orthorhombic copper germanate, double counting: following, bands: pbesol, kelvin: 600; PBEsol+DMFT at 600 K, paramagnetic; largest PM-state long-lived site magnetic moment along one axis calculated with DMFT: 0.87 μB; maximum DMFT instantaneous local moment √⟨m_z²⟩: 0.94 μB
CuB2O4 (I-42d), u: 8.4, double counting: following, bands: pbesol, kelvin: 600; PBEsol+DMFT at 600 K with U = 8.4 eV, paramagnetic; largest PM-state long-lived site magnetic moment along one axis calculated with DMFT: 0.87 μB; maximum DMFT instantaneous local moment √⟨m_z²⟩: 0.94 μB
CuSiO3 (P-1), double counting: following, bands: r2scan, kelvin: 600; r²SCAN+DMFT at 600 K, paramagnetic; largest PM-state long-lived site magnetic moment along one axis calculated with DMFT: 0.90 μB; maximum DMFT instantaneous local moment √⟨m_z²⟩: 0.95 μB
BeVS3 (C2221), double counting: following, bands: r2scan, kelvin: 600; r²SCAN+DMFT at 600 K, paramagnetic; largest PM-state long-lived site magnetic moment along one axis calculated with DMFT: 1.17 μB; maximum DMFT instantaneous local moment √⟨m_z²⟩: 1.88 μB
Ca3ZnCoO6 (Cmcm), double counting: fixed, kelvin: 600; PBEsol+DMFT at 600 K with a fixed double counting, paramagnetic; largest PM-state long-lived site magnetic moment along one axis calculated with DMFT: 1.80 μB; maximum DMFT instantaneous local moment √⟨m_z²⟩: 2.11 μB
Ni3Pt4 (I4/mmm), double counting: fixed, bands: r2scan, kelvin: 600; r²SCAN+DMFT at 600 K with a fixed double counting, paramagnetic; largest PM-state long-lived site magnetic moment along one axis calculated with DMFT: 0.34 μB; maximum DMFT instantaneous local moment √⟨m_z²⟩: 1.05 μB
TlRhO3 (Cmcm), double counting: following, bands: r2scan, kelvin: 600; r²SCAN+DMFT at 600 K, paramagnetic; largest PM-state long-lived site magnetic moment along one axis calculated with DMFT: 0.05 μB; maximum DMFT instantaneous local moment √⟨m_z²⟩: 1.12 μB
CuAs2O6 (C2/m), double counting: following, bands: r2scan, kelvin: 600; r²SCAN+DMFT at 600 K with no U on the anions, paramagnetic; largest PM-state long-lived site magnetic moment along one axis calculated with DMFT: 0.85 μB; maximum DMFT instantaneous local moment √⟨m_z²⟩: 0.93 μB
KTi(CN2)2 (P-3m1), double counting: fixed, bands: r2scan, kelvin: 600; r²SCAN+DMFT at 600 K with a fixed double counting, paramagnetic; largest PM-state long-lived site magnetic moment along one axis calculated with DMFT: 0.95 μB; maximum DMFT instantaneous local moment √⟨m_z²⟩: 1.45 μB
KMoO2 (R-3m), double counting: following, kelvin: 600; r²SCAN+DMFT at 600 K, paramagnetic; largest PM-state long-lived site magnetic moment along one axis calculated with DMFT: 2.74 μB; maximum DMFT instantaneous local moment √⟨m_z²⟩: 2.91 μB
ZnVS3 (C2221), double counting: following, bands: r2scan, kelvin: 600; r²SCAN+DMFT at 600 K, paramagnetic; largest PM-state long-lived site magnetic moment along one axis calculated with DMFT: 1.18 μB